Calculated properties

| formula | space group | system | theory | remark | result |
|---|---|---|---|---|---|
| V | Im-3m | F migration by the interstitial mechanism, under 1 bar of F2, as if the solution stayed dilute and no compound formed | r2SCAN + harmonic transition-state theory | not checked against measurements; run without spin, though r2SCAN would give the crystal moments; beyond the dilute limit, so only a formal value | log10 of the permeability in atoms/(m s) (100 °C) 42.2; log10 of the permeability in atoms/(m s) (400 °C) 31.3; log10 of the permeability in atoms/(m s) (800 °C) 26.4 |
| baddeleyite-type hafnium dioxide | - | N–vacancy complex (N_O–V_O), first O site 4-coordinate by Hf, mean 2.20 Å, second O site 3-coordinate by Hf, mean 2.08 Å, spin-only moments 1 μB (charge 0) and 0 μB (charge -1), charge -1 in a higher-lying local minimum | DFT (r2SCAN) | the host also self-traps holes; such energies were too low in their lab check | vertical emission energy if radiative (hole capture at charge -1) 2.80 eV |
| a-Y2O3 | - | reaction Y-O + HCl → Y-Cl + H-O of one molecule with one Y-O bond, local geometry of one bond selected for a low transition state: length 2.19 Å, Y–O–Y angles involving it 113° and 124°, 6 O nearest neighbours at the attacked Y, 3 Y at the leaving O | rev-vdW-DF2 on r2SCAN+rVV10 geometries | the same calculation in r2SCAN+rVV10 missed its lab check on reaction energies; a learned potential made the glass; other bonds change too; the search is unsure in glasses with a metal; the molecule falls apart with no barrier; the attacked bond doesn't fully break | reaction energy (from the free gas and the empty glass, negative if favourable) -0.95 eV |
| 1 ML H(fcc)/Ru(0001) | - | C atom (bonded to 2 H and C, and to 2 Ru of the surface) of intact adsorbed C2H2, surface coverage 0.99 nm⁻² | r2SCAN on r2SCAN+rVV10 geometries | at best metastable, as a reacted form is lower; a bond of the surface opens | Bader charge of C (ground state) -0.23 e; Bader charge of C (with the core hole, counting its charge) -1.22 e; adsorbate's gain of Bader electrons with the core hole (which overstates the charge transfer) 0.80 |
| reaction Ni(iPr-dad)2(g) + 2 SiH3CH3(g) → NiSi2(s) + 2 iPr-dad(g) + C2H2(g) + 5 H2(g) | - | iPr-dad: 1,4-diisopropyl-1,4-diazabutadiene | ωB97M(2) with measured sublimation enthalpies and rev-vdW-DF2's formation energy of the solid | the same calculation in ωB97M-V missed its lab check | reaction enthalpy at 298 K 2.82 eV |
| low-cristobalite SiO2(101) (single-silanol coverage: 4.9 nm⁻²) | - | band of the antisymmetric W-F stretch of F bonded to W (the lower in wavenumber of 2 such; one mode per cell) at the reacting site after the step O-SiMe3* + WF6 → O-WF5* + SiMe3F (earlier: SiMe3(NMe2) binds at O-H and loses NMe2 as HNMe2), simulation cell of 1.6 nm² | DFT-PBEsol | not checked against measurements; the product may have lower forms | infrared intensity (per cell, field normal to the surface) 5.1 km/mol |
| reaction WOF4(g) + 3/2 N2H4(g) → W(s) + 3/2 N2(g) + H2O(g) + 4 HF(g) | - | - | ωB97M-V with measured sublimation enthalpies | this method missed its lab check | reaction enthalpy at 298 K 0.07 eV |
| the aqueous cleavage of the In-N bond of InF2(H2O)-NHIn(OH)2(H2O) (a cluster model of InN) by F⁻ | - | 3 further explicit waters, etchant at 1 mol/L, a path on which the metal first binds the new group | ωB97M-V/SMD//B3LYP-D4 | this method missed its lab check; includes the metal's uptake of water; the metal may hold too few waters; forms with a further bridge, which can be much lower, were left out | electronic energy of the reactant complex relative to the separated reactants -137.2 kJ/mol; electronic energy of the first transition state relative to the separated reactants (In-F forms) -107.2 kJ/mol; electronic energy of the intermediate relative to the separated reactants (with the bond whole and a new group other than water on the metal) -138.1 kJ/mol; electronic energy of the second transition state relative to the separated reactants (In-N breaks) -62.0 kJ/mol; electronic energy of the product complex relative to the separated reactants -137.4 kJ/mol |
| indium(III) phosphide (InP) | - | Ge on the P site (Ge_P), charge 0, spin 1/2, about C1 symmetry, nucleus: In with 3 P at 2.56 to 2.58 Å and 1 Ge at 2.58 Å, 2.58 Å from the atom with the most spin | r2SCAN on HSE06 geometries | sensitive to the k-mesh | net spin on the atom (in its Voronoi cell) 0.004 electrons |
| gaseous CH2OH | - | name: hydroxymethyl radical | G0W0@ωB97X-D3(BJ)//ωB97X-D3(BJ) | not checked against measurements | binding energy of occupied level 1 (counted from the highest, with levels of like energy grouped) 8.1 eV; binding energy of occupied level 2 (counted from the highest, with levels of like energy grouped) 13.1 eV; binding energy of occupied level 3 (counted from the highest, with levels of like energy grouped) 13.5 eV; binding energy of occupied level 4 (counted from the highest, with levels of like energy grouped) 14.6 eV; binding energy of occupied level 5 (counted from the highest, with levels of like energy grouped) 15.9 eV; binding energy of occupied level 6 (counted from the highest, with levels of like energy grouped) 16.2 eV |
| (10-10) face of beta-Si3N4 carrying 4.5 NH2 sites and 4.5 NH sites per nm² | - | band of the Si-C stretch of CH3 bonded to Si (mixed with the rock of CH3 bonded to Si; 3 modes per cell) at the reacting site after the step N-H* + SiMe3(NMe2) → N-SiMe3* + HNMe2, simulation cell of 1.3 nm² | r2SCAN+rVV10 | not checked against measurements; the product may have lower forms | infrared intensity (per cell, field normal to the surface) 7.4 km/mol |
| N,F-codoped polar orthorhombic HfO2 (Pca2_1) with N on 1.56% and F on 1.56% of the anion sites | - | Hf32O62NF cell at zero stress, coherent polarization reversal in which polar layers become spacers and vice versa | r2SCAN+rVV10 | another path to the same state is lower | volume per cation site (at the transition state) 35.19 Å³; theoretical band gap (at the transition state) 4.86 eV |
| α-Ga2O3 (R-3c) doped with Mo on 1.56% of the Ga sites (6.5×10²⁰ cm⁻³) | - | periodic neutral impurities, r2SCAN lattice of the undoped host, spin-orbit coupling neglected | DFT (r2SCAN) | not checked against measurements | mean energy of the minority-spin Mo d level in the conduction band (above the valence band edge) 5.63 eV; bottom of the minority-spin Mo d level in the conduction band (above the valence band edge) 5.52 eV; top of the minority-spin Mo d level in the conduction band (above the valence band edge) 5.76 eV; filling of the minority-spin Mo d level in the conduction band 0.0 %; share on Mo of the minority-spin Mo d level in the conduction band 71 % |
| iridium (Ir) | Fm-3m, no. 225 | Sn solute atom at the (111) surface, Sn adsorbed against a close-packed step (type B, triangular microfacet), adatom spacing 8.1 Å along the step, unreconstructed vicinal (332) with 12.5 Å terraces | DFT-PBEsol | converged only to about 0.04 eV | change in the work function from the clean surface's -0.17 eV |
| A-lanthanum(III) oxide | - | Ti on the La site (Ti_La), μ_tot(q = 0) = 1 μB, μ_tot(q = -1) = 0 μB, q = 0 in a metastable atomic configuration | hybrid DFT (HSE06) | the spin is unsure; a lower electronic state was found; such values missed their lab check | relaxation energy (charge 0, from the geometry of charge -1) 1.13 eV; relaxation energy (charge -1, from the geometry of charge 0) 1.46 eV |
| surface reaction ZrCl4* + AlI2* → AlClI2* + ZrCl3* on Al-terminated D0_23-ZrAl3(110) | - | - | RPBE//rev-vdW-DF2 | this method puts whole depositions too far uphill | reaction energy (each species adsorbed separately) 0.52 eV |
| the reaction Si2H6* → 2 SiH3* on Ni-terminated δ-Ni2Si(100) (axes b < a < c) precovered with 5.7 Cl per nm² | - | 1.05 nm² cell | rev-vdW-DF2 | this method missed its lab check on clean surfaces' barriers; a lower path, on which other bonds change too, may exist | reverse activation barrier from the separately adsorbed products 2.21 eV; energy of the transition state relative to the gas-phase reactant -0.51 eV |
| amorphous multicomponent oxide with In, Ga and Zn cations in a mole ratio of 1:4:1 | - | O atom (bonded to 3 Ga; to 1 In and 2 Ga without the defect; 2.43 Å from the defect) at interstitial H (charge -1; as a hydroxyl; nearest metals Ga at 2.4 Å, Ga at 2.7 Å, In at 2.8 Å, In at 3.0 Å and Ga at 3.1 Å) | LAK on r2SCAN geometries | such values missed their lab check; a learned potential made the glass; metals trap two of the electrons, and in HSE06 such forms are almost never as stable as charge +1 | quadrupole coupling C_Q of ¹⁷O 2.24 MHz |
| O transfer to the surface (MoOCl4* → MoCl4* + O*) on the Si-terminated Mo3Si(110) slab with a preadsorbed Cl layer of 7.4 atoms nm⁻² | - | A = 1.35 nm² | r2SCAN+rVV10//rev-vdW-DF2 | the same calculation in rev-vdW-DF2 missed its lab check on clean surfaces' barriers; the layer rearranges into a higher form than its reference, and a lower one may exist; it binds differently on the clean surface | energy of the transition state less that on the clean surface, both relative to the gas 3.12 eV |
| amorphous In-Ga mixed oxide with a molar In-to-Ga ratio of 1:5 | - | O atom (bonded to 3 Ga; 3.88 Å from the defect) at interstitial H (charge +1; as a hydroxyl; nearest metals Ga at 2.3 Å, Ga at 2.6 Å, Ga at 2.8 Å, Ga at 2.8 Å and Ga at 2.8 Å) | LAK on r2SCAN geometries | such values missed their lab check; a learned potential made the glass | quadrupole coupling C_Q of ¹⁷O 5.68 MHz |
| c-boron nitride | - | C–O complex (C_B–O_N), ground-state configuration in each charge state | DD-r2SCAN | not checked against measurements | transition level above valence band (+1/0) 4.78 eV; pressure coefficient of the transition level's height above the valence band (+1/0) 3 meV/GPa; pressure coefficient of the transition level's depth below the conduction band (+1/0) 1 meV/GPa |
| the gas-phase protolysis Co(CH2CHCH2)(CO)3 + CH3CH(CH3)OH → Co(CH3CH(CH3)O)(CO)3 + CH3CHCH2 | - | - | ωB97X-D3(BJ) | - | activation entropy at 298 K and 1 bar (from separated reactants, triplet path) -140.5 J/(mol K); zero-point contribution to the activation enthalpy (from separated reactants, triplet path) -21.1 kJ/mol |
| layered hexagonal AlN co-doped with 8.33 cat% Mg and 8.33 cat% Ti, held flat | - | lattice-matched in plane to wurtzite (0001), biaxially strained by +1%, one SQS supercell (Al40Mg4Ti4N48) | r2SCAN+rVV10 | not checked against measurements | energy relative to the wurtzite film 248.1 meV per formula unit |
| dicobalt silicide (Co2Si) | Pnma, no. 62 | random substitution of cobalt by silicon, starting from ferromagnetic order, with defects on 5% of cobalt positions, or 3.1 out of 100 sites in the crystal | r2SCAN on PBEsol geometries | any ferromagnetism of this host is weak, and may not be real; this functional tends to overestimate metals' moments | density of states at the Fermi level 0.48 states/(eV atom) |
| amorphous ZrO2 | - | reaction Zr-O + H2S → Zr-SH + H-O of one molecule with one Zr-O bond, at one 2.23 Å bond picked for a low transition state, with the attacked Zr bonded to 6 O, and the leaving O to 4 Zr at angles of 96°, 100° and 121° to the bond, in the product | r2SCAN+rVV10 | a learned potential made the glass; other bonds change too; the attacked bond doesn't fully break | distance from the attacked Zr to the leaving O 2.46 Å; distance from the attacked Zr to the molecule's S 2.76 Å; distance from the molecule's S to the transferred H 2.25 Å; distance from the leaving O to the transferred H 0.99 Å |
| low-density non-crystalline InGaZnO4 (mass density 5.24 g/cm³) | - | O atom (neighbours Ga at 1.88 Å (which has 4 O), In at 2.10 Å (6 O), Zn at 2.22 Å (5 O), In at 2.36 Å (5 O); 2.82 Å from the defect) at an O vacancy (charge +2; the missing O was bonded to 1 In, 1 Ga and 2 Zn; nearest metals In at 2.3 Å, Zn at 2.4 Å, Zn at 2.5 Å, Ga at 2.8 Å and Zn at 3.4 Å) | LAK with a full core hole on r2SCAN geometries | such values missed their lab check; a learned potential made the glass | shift of the onset of the O K-edge absorption (relative to the same atom without the defect) -0.68 eV; shift of the centroid of the O K-edge absorption (relative to the same atom without the defect) -0.30 eV |
| gaseous LaCl2(NMe2) | - | name: dichloro(dimethylamido)lanthanum | binary-encounter-Bethe (BEB) theory on G0W0 levels//ωB97X-D3(BJ) | not checked against measurements | electron-impact ionization rate coefficient (Maxwellian electrons, kT = 2 eV) 7.3e-16 m³/s; electron-impact ionization rate coefficient (Maxwellian electrons, kT = 3 eV) 5.5e-15 m³/s; electron-impact ionization rate coefficient (Maxwellian electrons, kT = 5 eV) 3.4e-14 m³/s; electron-impact ionization rate coefficient (Maxwellian electrons, kT = 10 eV) 1.6e-13 m³/s |
| Ge(110) with 1 ML on-top H (one per top Ge) and 1.5 O/nm² adsorbed | - | cell area 1.36 nm² | rev-vdW-DF2//r2SCAN+rVV10 | r2SCAN+rVV10 missed its lab check on level shifts | shift of the vacuum level from the unmodified surface (against the potential deep in the slab) 0.26 eV |
| gallium(III) nitride (GaN) | - | Sn–vacancy complex (Sn_Ga–V_Ga), charge +1, spin 3/2, about Cs symmetry, nucleus: Ga with 4 N at 1.92 to 1.95 Å, 3.91 Å from the atom with the most spin, mean of 2 alike | hybrid DFT (HSE06) | the ground state is unsure; the isotropic part lacks core polarization | isotropic ⁶⁹Ga hyperfine coupling a -35.8 MHz; axial ⁶⁹Ga hyperfine coupling b (A∥ = a + 2b) -0.38 MHz |
| amorphous multicomponent oxide with In, Ga and Zn cations in a mole ratio of 2:3:1 | - | Ga atom (bonded to 4 O; 3.62 Å from the defect) at an O vacancy holding one H (charge +1; as H on metal; the missing O was bonded to 3 In and 1 Ga; nearest metals In at 2.3 Å, In at 2.4 Å, Ga at 2.4 Å, In at 2.5 Å and Ga at 2.8 Å) | DFT (r2SCAN) | such values missed their lab check; a learned potential made the glass | quadrupole coupling C_Q of ⁷¹Ga 15.3 MHz; field-gradient asymmetry η 0.50 |
| 4H-carborundum | - | defect pair of F on the C site and vanadium on the Si site, 4H polytype, charge +3, spin 1/2, on the quasi-cubic site of C and the quasi-cubic site of Si, about C1 symmetry, nucleus: C with 3 Si at 1.86 to 1.87 Å and 1 V at 1.96 Å, 1.96 Å from the atom with the most spin | DD-PBE0 on HSE06 geometries | - | isotropic ¹³C hyperfine coupling a -12.5 MHz; axial ¹³C hyperfine coupling b (A∥ = a + 2b) 3.66 MHz; net spin on the atom (in its Voronoi cell) 0.024 electrons |
| nitrided 4H-SiC/SiO2 stack with (0001) and (000-1) interfaces | - | O atom (bonded to 2 Si at 1.59 to 1.61 Å with an angle of 138°; 4.2 Å from the defect's centre; 3.0 Å into the amorphous SiO2 from the interface at the Si face (0001) of 4H-SiC) at interstitial H (charge +1; 1.4 Å into the amorphous SiO2 from the interface at the Si face (0001) of 4H-SiC) in a stack | PBEsol ΔSCF on HSE06 geometries | atoms' shifts narrowly missed their lab check; one small model of the interface | core-level O 1s binding-energy shift (relative to the same atom without the defect) 0.37 eV; initial-state part of the O 1s shift (relative to the same atom without the defect) 0.42 eV; final-state (screening) part of the O 1s shift (relative to the same atom without the defect) -0.05 eV |